Calculated properties

When Ag5Si (Amm2) is calculated with HSE12, the calculated band gap is 0.00 eV.
We ran DFT-PBEsol on cubic BaMoO3 ((001) biaxial strain, ε = +1.2%) and found that its calculated band gap is 0.00 eV.
When InAl3Se4 (P63mc) is calculated with DD-r²SCANH, the calculated band gap is 2.20 eV.
We ran r²SCAN+D3(BJ)-ATM on KNaMgSiS4 (I222) and found that its calculated band gap is 4.09 eV.
We ran LC-ωPBE on ScNbSe4 (scandium niobium selenide) (C2/m) and found that its calculated band gap is 5.03 eV.
We ran HISS on In3Ga2P2Sb3 (C2) (-1.6% biaxial strain in the (010) plane) and found that its calculated band gap is 1.36 eV.
We ran DFT (LDA) on Na3In2GaO6 (sodium indium gallium oxide) (P-31m) and found that its calculated band gap is 2.13 eV.
We ran DFT-PBEsol on ordered Mo0.5W0.5O2 (P-42_1m) and found that its calculated band gap is 0.00 eV.